compound, symmetry, system, theory, remark, avg. Fermi velocity vF [10⁵ m/s]
hexagonal ZrN (zirconium nitride), "P63/mmc, hexagonal", "biaxial ε∥ = -1.5%, (0001) plane", r²SCAN, doubtful, 4.748